monoclinic HfO2, Si–vacancy defect pair (Si_Hf–V_O), O sublattice position coordinated by 3 Hf atoms, mean separation 2.08 Å, total spin magnetization 0 μB (charge state -2), 1 μB (charge state -3), metastable state of the -3 defect by DD-r²SCAN (remark: a lower electronic state was found; it has rearranged away from the named sites; one charge is never the lowest (negative U); the host also self-traps holes; such values missed their lab check) => vertical optical emission energy, defect to valence band, charge -3 before capture 4.77 eV
GaN, Sc–N defect pair (Sc_Ga–N_i), spin-polarized, total moment 1 μB at charge state +2 and 2 μB at charge state +1 by DD-r²SCAN (remark: such values missed their lab check) => vertical optical emission energy, conduction band to defect, charge +2 before capture 1.44 eV, vertical optical ionization energy, hole to the valence band, initial charge state +2 2.25 eV
monoclinic Ga2O3, N–H defect pair (N_O–H_i), O sublattice position coordinated by 3 Ga atoms, mean separation 1.91 Å, total spin magnetization 1 μB (charge state +3), 0 μB (charge state +2), metastable state of the +2 defect by HISS (remark: the pair isn't bound at some charges; the host also self-traps holes; such values missed their lab check) => vertical optical emission energy, defect to valence band, charge +2 before capture 0.58 eV, vertical optical ionization energy, hole to the valence band, initial charge state +3 4.18 eV
Si, C–F defect pair (C_i–F_i), spin-polarized, total moment 1 μB at charge state 0 and 0 μB at charge state -1 by DD-r²SCAN (remark: such values missed their lab check) => vertical optical emission energy, conduction band to defect, charge 0 before capture 0.31 eV, vertical photoionization energy for electron emission from charge state -1 0.51 eV, vertical optical emission energy, defect to valence band, charge -1 before capture 0.64 eV, vertical optical ionization energy, hole to the valence band, initial charge state 0 0.84 eV